First-principles data

PET-OMAD-S+D3(BJ) (machine-learned potential) gives a two-dimensional structure of monoclinic BiSbSeTe<sub>2</sub> (space group C2/m, monoclinic) (2 layers) a cleavage energy E<sub>cl</sub> of 0.71 J/m2.
PBEsol gives a neutral Sc-on-Ga antisite (site 1 of 2) in ScGa2Al3N6 (space group Cm) (36-atom cell) a calculated widest band gap in the vicinity of the Fermi level of 3.253 eV and a calculated energy gap between occupied and unoccupied states of 3.253 eV.
PBEsol predicts that the point defect V<sub>Os</sub> (q = 0) in B2 OsTi (32-atom cell, Os-rich) has a defect formation enthalpy ΔH<sub>f</sub> of 2.71 eV.
PBEsol predicts that the point defect Li<sub>Ag</sub> (site 2 of 3) in trigonal Ag<sub>5</sub>Au (space group P-3m1, trigonal) (1 in 20) has a unit-cell edge length a of 2.871 Å, a unit-cell parameter c of 13.98 Å, an average of the 12 shortest interatomic distances from the doping site of 2.855 Å and a change in average atomic volume of -0.467 %.
LDA predicts that a two-dimensional structure of hexagonal indium monotelluride (InTe) (space group P6<sub>3</sub>/mmc, hexagonal) (3 layers) has an electron affinity of 4.41 eV.
PET-OMAD-S (machine-learned potential) gives rhombohedral AgScS<sub>2</sub>(11-20) (space group R3m, rhombohedral) (3.7 Å film) a surface energy σ of 0.45 J/m2.
r2SCAN+rVV10 gives the point defect V<sub>Na</sub> (q = 0) in O3-type sodium chromium disulfide (28-atom cell) a M<sub>tot</sub> per cell of 20 μ_B and a max. atomic spin moment m<sub>s</sub> of 2.790 μ_B.
LAK predicts that orthorhombic magnesium silicon nitride(010) (space group Pna2<sub>1</sub>, orthorhombic) (13.0 Å film) has an E<sub>vac</sub> − E<sub>VBM</sub> of 5.73 eV.
PBEsol gives a (110)-cut slab of AlTa (about 12 Å thick ({100} on the underlying cubic axes)) an E<sub>vac</sub> − E<sub>F</sub> of 4.23 eV.
TPSS gives the point defect Pb<sub>In</sub> in corundum-type indium(III) oxide (space group R-3c, rhombohedral) (1 in 12) a calculated widest band gap in the vicinity of the Fermi level of 0.593 eV and a calculated energy gap between occupied and unoccupied states of 0.000 eV. Measurements on undoped In2O3 (corundum (α), R-3c) find an optical gap of 3.7 eV.
PBE predicts that tetragonal ScYAs<sub>2</sub> (space group P4/mmm, tetragonal) has a calculated bandgap energy of 0.00 eV.
PBE gives cubic Co<sub>4</sub>Fe<sub>4</sub>VMn<sub>3</sub>Si<sub>4</sub> (space group P-43m, cubic) a magnetization M of 0.87 μB per atom.
PBEsol predicts that tetragonal ordered Sn<sub>0.25</sub>Si<sub>0.75</sub> (space group P-4m2, tetragonal) has a unit-cell edge length a of 4.027 Å and a unit-cell parameter c of 5.731 Å.
vdW-DF-C09 gives a (100) slab of monoclinic yttrium niobate (YNbO<sub>4</sub>) (space group P2<sub>1</sub>, monoclinic) (5.1 Å film) an electron affinity of 3.98 eV.
LDA predicts that the point defect Ag<sub>Mg</sub> in rhombohedral SnMgSSe (space group R3m, rhombohedral) (1 in 7) has a unit-cell edge length a of 3.918 Å, a unit-cell parameter c of 19.37 Å, an average of the 6 shortest interatomic distances from the doping site of 2.748 Å and a change in average atomic volume of -0.967 %.
PBE+D3 predicts that a (111) slab of cubic lithium oxide (Li<sub>2</sub>O) (space group Fm-3m, cubic) (10.7 Å film) (remark: doubtful: it includes the strain energy of another functional's geometry) has a surface energy σ of 1.06 J/m2.
HSE06 predicts that trigonal AlInCu<sub>2</sub>O<sub>4</sub>(11-20) (space group P-3m1, trigonal) (7.7 Å film) has an E<sub>vac</sub> − E<sub>VBM</sub> of 5.29 eV.
PBE predicts that orthorhombic SnSi<sub>2</sub>(010) (space group Imm2, orthorhombic) (18.6 Å film, hydrogen-capped) has a calculated bandgap energy of 0.49 eV.
PBEsol predicts that the (110) surface of rock-salt InN (space group Fm-3m) (11.5 Å film) has an average distance from each atom to its closest neighbor of 2.268 Å, a geometric slab thickness excluding atomic radii of 9.787 Å and a shortest interatomic distance of 2.194 Å.
PBEsol gives orthorhombic Si<sub>9</sub>C (space group Imm2, orthorhombic) a unit-cell edge length a of 3.666 Å, a unit-cell parameter b of 18.57 Å, a unit-cell parameter c of 5.200 Å, a ρ<sub>calc</sub> of 2.484 g/cm^3, an average distance from each atom to its closest neighbor of 2.174 Å and a shortest interatomic distance of 1.916 Å.
PBEsol gives the point defect V<sub>Hf</sub> (q = 0) in rhombohedral HfMg (space group R-3m, rhombohedral) (32-atom cell) an average DOS within approximately ±0.4 eV of the Fermi level of 0.804 states/eV per atom.
LDA gives the point defect Cd<sub>Na</sub> in N-phase sodium niobate (1 in 8) a unit-cell edge length a of 5.432 Å, a unit-cell parameter c of 13.51 Å, an average of the 6 shortest interatomic distances from the doping site of 2.413 Å and a change in average atomic volume of -0.256 %.
PET-OMat-S (machine-learned potential) gives the point defect Cu<sub>i</sub> (q = 0) in rock-salt rubidium hydride (32-atom cell, H-rich) a defect formation enthalpy ΔH<sub>f</sub> of 1.33 eV.
PBE gives the point defect Cu<sub>Zr</sub> in monoclinic ordered Hf<sub>0.5</sub>Zr<sub>0.5</sub>O<sub>2</sub> (space group P2<sub>1</sub>, monoclinic) (1 in 4) an energy of substitution of 11.40 eV.